{"formula": "Ca(BrO3)2", "sg": "P-3, trigonal", "xc": "r²SCAN", "cell volume per atom [Å3/atom]": 16.0}
{"formula": "InRhVO6", "sg": "Cmcm, orthorhombic", "xc": "r²SCAN", "cell volume per atom [Å3/atom]": 11.6}
{"formula": "MnFe6In4AlO18", "sg": "Amm2, orthorhombic", "xc": "r2SCAN+U+rVV10", "cell volume per atom [Å3/atom]": 11.2}
{"formula": "La2PdS5", "sg": "P-1, triclinic", "xc": "r2SCAN+rVV10", "cell volume per atom [Å3/atom]": 23.3}
{"formula": "W2NiC2", "sg": "Pnma", "xc": "r²SCAN", "cell volume per atom [Å3/atom]": 10.4}
{"formula": "Cu3In2Sb4", "sg": "P3, trigonal", "xc": "r2SCAN+rVV10", "cell volume per atom [Å3/atom]": 25.7}
{"formula": "MgSi3", "sg": "Cmcm, orthorhombic", "xc": "r²SCAN", "cell volume per atom [Å3/atom]": 20.8}
{"formula": "HfTa3Mn3Fe4Zn", "sg": "P3m1, trigonal", "xc": "r²SCAN", "cell volume per atom [Å3/atom]": 14.0}